Task: estimate the r2SCAN+D3(BJ) result for the (010) surface of CdZnS2 (Pmc21) (6.9 Å film).
Answer: electron affinity 3.67 eV

Q: What does r2SCAN meta-GGA give for a (110)-oriented surface of Al2GeTe (I-42d) (19.0 Å thick)?
A: The electron affinity is 4.20 eV.

Task: estimate the DFT (PBEsol) result for a (100)-oriented surface of KNaSmNbO5 (P4/nmm) (8.5 Å thick).
Answer: electron affinity 2.87 eV

Task: estimate the DFT (PBEsol) result for a (100)-oriented surface of In3N2P (Imm2) (3.7 Å thick).
Answer: electron affinity 3.95 eV

Task: estimate the r2SCAN meta-GGA result for a (11-20)-oriented surface of ordered K0.5Na0.5CdSb (P-3m1) (7.2 Å thick).
Answer: electron affinity 3.65 eV

Q: What does DFT (PBEsol) give for a (11-20)-oriented surface of BeCd2ZnS4 (R3m) (9.6 Å thick)?
A: The electron affinity is 4.00 eV.

Task: estimate the DFT (PBEsol) result for a (10-11)-oriented surface of SrAg2Te2 (P-3m1) (7.1 Å thick).
Answer: electron affinity 3.26 eV

Task: estimate the TM result for a sheet of Zr2TiS3Se3.
Answer: electron affinity 5.38 eV

Q: What does r2SCAN meta-GGA give for a (100)-oriented surface of Ba2ZnAsSb (P2_1/m) (14.9 Å thick)?
A: The electron affinity is 2.41 eV.

Q: What does DFT (PBEsol) give for a (10-11)-oriented surface of hexagonal diamond Si (film thickness: 7.3 Å, termination: H)?
A: The electron affinity is 3.76 eV.

Task: estimate the DFT (PBEsol) result for a (001)-oriented surface of CaLaAgSe3 (P2_1/m) (17.9 Å thick).
Answer: electron affinity 4.07 eV

Q: What does r2SCAN+D3(BJ)-ATM give for a (110)-oriented surface of monoclinic ZrO2 (P2_1/c) (10.9 Å thick)?
A: The electron affinity is 1.85 eV.
In the lab, ZrO2 (phase not stated) shows an electron affinity of 2.5 eV.

Task: estimate the MS0 result for the (100) surface of Ag2ZnSiO4 (I-4) (12.4 Å film).
Answer: electron affinity 5.44 eV

Task: estimate the r2SCAN meta-GGA result for a (010)-oriented surface of CdZn2Te3 (Imm2) (19.7 Å thick).
Answer: electron affinity 3.69 eV

Task: estimate the DFT-LDA result for the (010) surface of Hg3SSe2 (Cc) (6.4 Å film).
Answer: electron affinity 4.78 eV

Q: What does r2SCAN meta-GGA give for a (11-20)-oriented surface of Pb2CGe (R3m) (4.0 Å thick)?
A: The electron affinity is 3.98 eV.